We ran PBEsol on K2NiF4-type Ca₂SiO₄ ([001]–[100] shear strain: +3%) and found that its energy difference ΔE with respect to the unstrained lattice is 3.122 meV per atom and its shear component of the stress tensor is 3.167 GPa. We ran HSE06 on alpha-Sn [Fd-3m] (+4.5% biaxial strain in the (001) plane) (remark: doubtful) and found that its computed lowest direct bandgap is 0.600 eV. In the lab, unstrained Sn (α (gray tin), Fd-3m) shows a band gap of 0.0 eV (zero-gap). When SrPbCu2As2 [P-3m1] is calculated with MS2 (remark: doubtful: it includes the strain energy of another functional's geometry), the formation energy is -0.39 eV per atom. We ran r2SCAN on Al3N2As [P3m1] and found that its cell volume per atom is 13.8 A^3/atom. We ran HSE06 on orthorhombic LaNi₃Ag₂ intermetallic [No. 65] and found that its formation energy is -0.10 eV per atom. When Mg3ZnO2S2 [C2] is calculated with rMS-RPBEl, the conduction-band effective mass is 0.27 mₑ. We ran HSE06 on hexagonal scandium indium sulfide ScInS₂ [No. 194] and found that its cell volume per atom is 22.6 A^3/atom. When tetragonal HfZrN₂O [No. 107] (under 3 GPa) is calculated with PBEsol (remark: without LO-TO splitting), the highest phonon wavenumber at q = 0 (without LO–TO splitting) is 800 cm⁻¹. When rhombohedral Zn₃Al intermetallic [No. 166] is calculated with mBEEF, the formation energy is 0.01 eV per atom. When monoclinic MgV₂S₅O [No. 8] is calculated with SCAN, the computed bandgap is 0.98 eV. When tetragonal Ag₂ZnAsS₄ [No. 121] is calculated with PBEsol, the computed bandgap is 0.00 eV. When cubic TiAuAl intermetallic [No. 216] is calculated with PBEsol, the ν (Hill average) is 0.305, the aggregate compressional wave velocity VP is 5.039 km s⁻¹, the transverse acoustic velocity vT in polycrystalline form is 2.669 km s⁻¹ and the Debye temperature from elastic constants is 336.8 K. We ran r2SCAN on monoclinic Mg₂Ge₂P₃N [No. 5] and found that its conduction-band effective mass is 0.25 mₑ. We ran r2SCAN on monoclinic ScCuSSe [No. 12] and found that its cell volume per atom is 19.6 A^3/atom. We ran LDA on tetragonal tungsten palladium silicide W₄PdSi₅ [No. 123] (remark: doubtful: it includes the strain energy of another functional's geometry) and found that its formation energy is -0.05 eV per atom. We ran WC on rhombohedral KHI₂ [No. 166] and found that its conduction-band effective mass is 0.49 mₑ. When anti-La2O3-type Mg₃N₂ is calculated with optB88-vdW, the cell volume per atom is 11.9 A^3/atom. When CdBe7S5Se3 [P3m1] (+1% biaxial strain in the (0001) plane) is calculated with r2SCAN, the strain along the (0001) plane normal is -0.390 %. When rhombohedral Sb₂S₂Te [No. 160] is calculated with rVV10 (remark: doubtful), the hole effective mass mh* harmonically averaged over directions is 0.259 mₑ. When monoclinic CaZn₂PBr₃ [No. 6] is calculated with LDA, the formation energy is -1.18 eV per atom. When SrCuSi3 [I4mm] is calculated with r2SCAN, the cell volume per atom is 17.9 A^3/atom. We ran r2SCAN on trigonal rubidium sodium silver selenide RbNaAg₂Se₂ [No. 164] and found that its formation energy is -0.77 eV per atom. When trigonal SnGe₆Si [No. 156] (under 1.5 GPa) is calculated with PET-MAD-S 1.6 (machine-learned potential), the cell volume per atom is 23.5 A^3/atom. When tetragonal Sc₂RhNi intermetallic [No. 123] is calculated with HISS, the cell volume per atom is 16.0 A^3/atom.